Computed values

At the r²SCAN+rVV10 level, Lu3Cu3Sb4 (I-43d) shows a formation energy of -0.73 eV per atom.

According to r²SCAN, LaFe3N4 (I-42m) has a formation energy of -0.42 eV per atom.

At the r²SCAN+rVV10 level, PBr3 (Pnma) shows a formation energy of -0.40 eV per atom.

According to r²SCAN+U, AlFe₃H₄O₈ (Pm, monoclinic) has a formation energy of -1.75 eV per atom.